* gaseous AlH(NMe3), name: hydrido(trimethylamine)aluminium: ωB97M-V//ωB97X-D3(BJ) (remark: not checked against measurements) vertical IP 6.58 eV, adiabatic ionization potential 6.27 eV
* gaseous Sn(NEtMe)3, name: tris(ethylmethylamido)tin: B2GP-PLYP-D3(BJ)//ωB97X-D3(BJ) (remark: not checked against measurements) vertical IP 6.28 eV, vertical electron affinity (VEA) 1.42 eV, EA (adiabatic) 2.27 eV, anion vertical detachment energy 2.72 eV
* gaseous c-Si5H10, name: cyclopentasilane: ωB97M-V//ωB97X-D3(BJ) vertical IP 9.40 eV, adiabatic ionization potential 8.75 eV, EA (adiabatic) 0.26 eV
* gaseous OsO2, name: osmium dioxide: CCSD(T)//ωB97X-D3(BJ) vertical IP 10.16 eV
* gaseous PtOBr, name: bromooxoplatinum: ωB97M-V//ωB97X-D3(BJ) (remark: not checked against measurements; a ground state's spin is unsure; spin-contaminated) vertical IP 10.19 eV, adiabatic ionization potential 10.21 eV, vertical electron affinity (VEA) 2.98 eV, EA (adiabatic) 3.58 eV
* gaseous HfCl3(OMe), name: trichloro(methoxo)hafnium: B2GP-PLYP-D3(BJ)//ωB97X-D3(BJ) (remark: not checked against measurements) vertical IP 11.46 eV, adiabatic ionization potential 10.74 eV, EA (adiabatic) 0.53 eV, anion vertical detachment energy 2.01 eV
* gaseous InCl(OH)2, name: chlorodihydroxoindium: r2SCAN-D4//ωB97X-D3(BJ) (remark: not checked against measurements) vertical IP 10.66 eV, adiabatic ionization potential 10.34 eV, vertical electron affinity (VEA) 0.72 eV, EA (adiabatic) 1.82 eV, anion vertical detachment energy 2.87 eV
* gaseous BH2Br, name: bromoborane: CCSD(T)//ωB97X-D3(BJ) vertical IP 10.90 eV, adiabatic ionization potential 10.82 eV
* gaseous XeF2, name: xenon difluoride: r2SCAN-D4//ωB97X-D3(BJ) (remark: not checked against measurements) vertical IP 11.90 eV, adiabatic ionization potential 12.05 eV, vertical electron affinity (VEA) 0.51 eV, EA (adiabatic) 2.79 eV, anion vertical detachment energy 4.13 eV
* gaseous B(NHMe)3, name: tris(methylamino)borane: ωB97M-V//ωB97X-D3(BJ) vertical IP 8.24 eV
* gaseous ScF3, name: scandium trifluoride: PBE0-D3(BJ)//ωB97X-D3(BJ) (remark: not checked against measurements) vertical IP 13.61 eV, vertical electron affinity (VEA) 0.88 eV, EA (adiabatic) 1.05 eV, anion vertical detachment energy 1.34 eV
* gaseous MoH2Cl, name: chlorodihydridomolybdenum: ωB97M-V//ωB97X-D3(BJ) (remark: not checked against measurements) vertical IP 8.97 eV, adiabatic ionization energy (rearranged cation) 8.04 eV, vertical electron affinity (VEA) 1.19 eV, EA (adiabatic) 1.96 eV, anion vertical detachment energy 2.59 eV